{"formula": "ordered Hf0.5Zr0.5O2", "sg": "Pc, No. 7", "case": "complex of Sr replacing Hf and Mg replacing Hf (Sr_Hf–Mg_Hf), polar orthorhombic phase, Hf and Zr in alternate (001) planes, charge -1, spin 1/2, about C1 symmetry, nucleus: Zr with 7 O at 2.04 to 2.50 Å, 3.46 Å from the atom with the most spin", "xc": "r2SCAN on HSE06 geometries", "remark": "this charge is never the stable one; the isotropic part lacks core polarization; in a test radical the isotropic part was over 25% off the all-electron value", "axial ⁹¹Zr hyperfine coupling b (A∥ = a + 2b) [MHz]": -0.51}
{"formula": "monoclinic zirconia", "sg": "P2_1/c, No. 14", "case": "complex of Sc replacing Zr and Cl replacing O (Sc_Zr–Cl_O), charge -1, spin 1/2, on the O site with 3 Zr at a mean 2.09 Å, about C1 symmetry, nucleus: Zr with 6 O at 2.11 to 2.28 Å and 1 Cl at 2.44 Å, with the most spin", "xc": "DD-PBE0 on HSE06 geometries", "remark": "hardly checked against measurements for such a metal; the orbital term is left out, and may be large; the isotropic part lacks core polarization", "axial ⁹¹Zr hyperfine coupling b (A∥ = a + 2b) [MHz]": -10.6}